scalar-relativistic r²SCAN gives the Cd–Au pair (neutral atoms, isolated) (lowest electronic state found, spin-unrestricted) an expectation value of S² (1.5 Å apart) of 0.76, an expectation value of S² (1.6 Å apart) of 0.76, an expectation value of S² (1.8 Å apart) of 0.76, an expectation value of S² (2 Å apart) of 0.76, an expectation value of S² (2.2 Å apart) of 0.76 and an expectation value of S² (2.4 Å apart) of 0.76.
scalar-relativistic r²SCAN predicts that an isolated pair of neutral Si and Kr atoms (lowest electronic state found, spin-unrestricted) has an expectation value of S² (0.5 Å apart) of 6.01, an expectation value of S² (0.6 Å apart) of 6.00, an expectation value of S² (0.7 Å apart) of 1.00, an expectation value of S² (0.8 Å apart) of 2.06, an expectation value of S² (0.9 Å apart) of 2.01 and an expectation value of S² (1 Å apart) of 2.01.
scalar-relativistic r²SCAN gives an isolated pair of neutral Ca and Re atoms (lowest electronic state found, spin-unrestricted) an expectation value of S² (0.7 Å apart) of 0.75, an expectation value of S² (0.8 Å apart) of 0.76, an expectation value of S² (0.9 Å apart) of 0.76, an expectation value of S² (1 Å apart) of 0.75, an expectation value of S² (1.1 Å apart) of 0.76 and an expectation value of S² (1.2 Å apart) of 0.76.
scalar-relativistic r²SCAN gives the Ne–Sb pair (neutral atoms, isolated) (lowest electronic state found, spin-unrestricted) an expectation value of S² (0.5 Å apart) of 0.76, an expectation value of S² (0.6 Å apart) of 0.76, an expectation value of S² (0.7 Å apart) of 0.76, an expectation value of S² (0.8 Å apart) of 0.75, an expectation value of S² (0.9 Å apart) of 0.76 and an expectation value of S² (1 Å apart) of 0.76.